1. CH3C(C)CH* + O* → CH2C(C)CH* + OH* step on the (10-15) surface of Ru: optB88-vdW//rev-vdW-DF2 (remark: not checked against measurements) reaction energy relative to isolated adsorbed species, without coadsorbate interactions 0.70 eV
2. the reaction CCHCHC* → CHCHC* + C* on Mo(321): r2SCAN+rVV10//rev-vdW-DF2 (remark: not checked against measurements) reaction energy relative to isolated adsorbed species, without coadsorbate interactions -0.13 eV